compound, symmetry, system, theory, remark, result
HfV5Cr2, I4/mmm, -, SevenNet-l3i5 (machine-learned potential), -, Hill shear modulus 35.89 GPa; E_Hill 100.9 GPa; stiffness matrix element C11 249.7 GPa; stiffness matrix element C12 144.7 GPa; stiffness matrix element C13 141.5 GPa; stiffness matrix element C33 240.7 GPa
Na2SrBe2F8, R-3m, strained +2.4% in shear between [11-20] and [1-100], PET-MAD-S 1.6 (machine-learned potential), -, ΔE vs. the undeformed cell -4.846 meV/atom; stress in shear 0.434 GPa
Ag2ZnGeSe3Te, Amm2, -, PET-OMAD-S (machine-learned potential), -, K_0 51 GPa
Sc2NiInO6, R3, -, v2-sregTM, -, calculated band gap 0.00 eV
NbSnPtS6, R3, -, DFT-HSE06, doubtful: it includes the strain energy of another functional's geometry, E_f -0.56 eV/atom
4Hb-TaSe2, -, -, r2SCAN+D3(BJ), -, DOS within ~0.4 eV of E_F 0.531 states/eV per atom
Ag2ZnSnSe3Te, Cm, -, N12, -, cell volume per atom 27.4 Å³ per atom
In4AlP4Sb, Imm2, -, SevenNet-l3i5 (machine-learned potential), -, Θ_D (elastic) 283.2 K
AuCuBr6, R-3, -, DFT-r2SCAN, -, lattice parameter a 6.577 Å; c-axis length 17.25 Å; ρ 5.704 g/cm³; average nearest-neighbor distance ⟨d_NN⟩ 2.542 Å; shortest Au–X distance (X in the first shell) 2.575 Å; maximum first-shell Au–neighbour separation r_max 2.575 Å
C8H8N2O2, C2/c, pressurized to 1.5 GPa, PBEsol+D3(BJ), -, orientationally averaged effective hole mass (harmonic average) 2.934 mₑ
TaWV2S8, Pmm2, spins ferromagnetic, rev-vdW-DF2, -, DOS within ~0.4 eV of E_F 0.551 states/eV per atom; spin polarisation of the electronic states near the Fermi level -3.45 %; largest local magnetic moment (spin contribution) 0.713 μB
InCrFCl2, P4/mmm, parallel magnetic moments, DFT (LDA), -, magnetization M 0.80 Bohr magnetons per atom